{"compound": "trigonal ordered In0.5Ga0.5Sb", "space_group": "P3m1", "system": "(11-20) face, 6.7-Å-thick slab", "method": "AM05", "remark": "doubtful: it includes the strain energy of another functional's geometry", "surface energy [J/m2]": 0.38}
{"compound": "orthorhombic ordered Zr0.5Ti0.5B2", "space_group": "Immm", "method": "WC", "density of states within about 0.4 eV of the Fermi level [states/eV per atom]": 0.123}
{"compound": "beta-HgS", "space_group": "F-43m", "system": "(1 1 0) face, 4.2-Å-thick slab", "method": "r2SCAN meta-GGA", "electron affinity [eV]": 4.28}
{"compound": "orthorhombic VOTe", "space_group": "Cmmm", "system": "(1 0 0) face, 9.6-Å-thick slab", "method": "DFT (PBE)", "mean distance to the nearest neighbour [Å]": 2.111, "distance between the film's outermost nuclei [Å]": 8.500, "shortest distance between two atoms [Å]": 1.766}
{"compound": "hexagonal ordered Hf0.5Zr0.5N", "space_group": "P-6m2", "method": "SevenNet-l3i5 (machine-learned potential)", "shear modulus (Hill average) [GPa]": 134.1, "Young's modulus (Hill average) [GPa]": 344.9, "elastic constant C11 [GPa]": 449.1, "elastic constant C12 [GPa]": 177.2, "elastic constant C13 [GPa]": 162.8, "elastic constant C33 [GPa]": 513.4}
{"compound": "cubic ordered Hf0.5Ti0.5W2", "space_group": "F-43m", "system": "niobium incorporated on the tungsten sublattice, with 6.25% niobium", "method": "r2SCAN meta-GGA", "lattice constant a [Å]": 7.531, "mean distance from the doped site to its 6 nearest neighbours [Å]": 2.682, "change in volume per atom [%]": 0.449}
{"compound": "monoclinic ordered MgS0.75Te0.125Se0.125", "space_group": "Pm", "method": "DFT (PBEsol)", "bulk modulus [GPa]": 52}
{"compound": "SnGeSe2", "space_group": "Cmc21", "system": "(110) surface, 4.2 Å film", "method": "r2SCAN meta-GGA", "surface energy [J/m2]": 0.13}
{"compound": "rock-salt AlAs", "space_group": "Fm-3m", "system": "(001) surface, 8.0 Å film", "method": "PBE+D3(BJ)", "remark": "doubtful: it includes the strain energy of another functional's geometry", "surface energy [J/m2]": 0.83}
{"compound": "orthorhombic NiB", "space_group": "Cmcm", "system": "cobalt incorporated on the nickel sublattice, site fraction 1/12", "method": "r2SCAN meta-GGA", "substitution energy [eV]": -0.15}
{"compound": "monoclinic ordered Ge0.5Si0.5O2", "space_group": "Cc", "method": "DFT (PBE)", "shortest distance between two atoms [Å]": 1.624}
{"compound": "monoclinic ordered Si1.5Ge0.5C", "space_group": "Cm", "method": "DFT (PBEsol)", "energy of mixing from SiGe and SiC in the Imm2 structure [meV/atom]": 48.03}
{"compound": "Sc2YAlO6", "space_group": "Cm", "system": "neutral Sc vacancy (site 1 of 2), 30-atom cell", "method": "DFT (PBEsol)", "mean outward shift of the defect site's first shell of neighbours [Å]": 0.240, "largest shift of a host atom [Å]": 0.469}
{"compound": "trigonal HfMoC", "space_group": "P3m1", "system": "oxygen incorporated on the carbon sublattice, site fraction 1/9", "method": "RPBE", "remark": "doubtful: it includes the strain energy of another functional's geometry", "substitution energy [eV]": -1.89}
{"compound": "trigonal Pb2SnS2Se", "space_group": "P3m1", "system": "(11-20) face, 8.5-Å-thick slab", "method": "DFT (PBE)", "ionization energy [eV]": 4.43}
{"compound": "orthorhombic ordered Hf0.5Zr0.5Si0.5Ge0.5", "space_group": "Pmn21", "system": "(1 0 0) face, 5.7-Å-thick slab", "method": "DFT (PBEsol)", "surface energy [J/m2]": 1.88}